Computed values

When MgAuSn2 [Cmcm] is calculated with HSEsol, the N(E) within ~0.2 eV of E_F is 0.322 states/eV per atom.

We ran AM05 on Ge3Sn8C [P3m1] ((0001)-plane biaxial strain: +1.5%) and found that its calculated energy gap is 0.0 eV.

When barium metasilicate (BaSiO3) [R-3m] is calculated with r2SCAN, the bulk modulus B is 149 GPa.

When Sn2InAlBa4As2 [Pm] is calculated with PBEsol, the ΔH_f is -0.7 eV per atom.

We ran r2SCAN on Ga2Ti6O [Fm-3m] and found that its volume per atom is 15 Å^3/atom.

We ran rev-vdW-DF2 on Hf4ZrS9Te [P3m1] (-1% biaxial strain in the (0001) plane) and found that its N(E) within ~0.4 eV of E_F is 0.181 states/eV per atom, its strain energy E_s is 2.264 meV/atom and its average in-plane stress (tensile positive) is -1.597 GPa.

We ran r²SCAN-L on RuMg2H6 [Fm-3m] (at 12 GPa) and found that its volume per atom is 7 Å^3/atom.

We ran LDA on Ta5Pd [P4/mmm] and found that its N(E) within ~0.2 eV of E_F is 0.993 states/eV per atom.